| crystal | system | functional | remark | result |
|---|---|---|---|---|
| low-cristobalite SiO2 (101) facet terminated by single silanols at 4.9/nm² | surface O atom (bonded to H and Si, and to Hf of the adsorbate; donating an H bond to O; level with the adsorbate-free surface's top heavy atom) beside the adsorbed product of the step O-HfCl3* + H2 → O-HfHCl2* + HCl (earlier: HfCl4 binds at O-H and loses Cl as HCl), surface coverage 0.61 nm⁻² | r2SCAN+rVV10 | the product may have lower forms | d(O–H) 0.98 Å; d(O–Si) 1.67 Å; d(O–Hf_ads) 2.30 Å; H···O hydrogen-bond length (as donor) 2.18 Å |
| a-Al2O3 with OH coverage of 7.2 nm⁻² | surface O atom (bonded to H, and to Si of the adsorbate; donating an H bond to O; 1.2 Å below the adsorbate-free surface's top heavy atom) beside reacted SiH2 (turned into H3OSi (with OH from the slab, on Al)), surface coverage 0.90 nm⁻² | r2SCAN+rVV10 | one small patch, and a learned potential made the glass; the surface is metastable, as it has a lower form; other products may be lower | d(O–H) 0.97 Å; d(O–Si_ads) 1.70 Å; H···O hydrogen-bond length (as donor) 2.14 Å |